Computed values

Formula & Space group & System & Functional & Remark & Result \\
\hline
rhombohedral TiTaNb$_2$Co$_8$ & R3m & - & WC & doubtful: it includes the strain energy of another functional's geometry & ΔH$_f$ -0.26 eV per atom \\
VWS2Se2 & - & sheet & PBE & doubtful: it includes the strain energy of another functional's geometry & ΔH$_f$ -0.71 eV per atom \\
PtMoTe4 & P2/m & - & optB88-vdW & - & mean density of states in a window of roughly ±0.2 eV centred on E$_F$ 0.705 states/eV per atom \\
trigonal LiScS$_2$ & P3m1 & under biaxial strain of +2% in the (0001) plane & PBE+D3(BJ) & - & strain component in the direction normal to (0001) -2.227 % \\